r2SCAN on HSE06 geometries predicts that the (Cl$_\text{O}$–Vac$_\text{O}$) defect complex in alpha-Al$_{2}$O$_{3}$ (charge 0, spin 1/2, about C1 symmetry, nucleus: Al with 2 O at 1.85 to 1.93 Å and 1 Cl at 2.27 Å, with the most spin) has a ²⁷Al quadrupolar coupling constant of 14.6 MHz and an atomic spin population (Voronoi partitioning) of 0.282 electrons.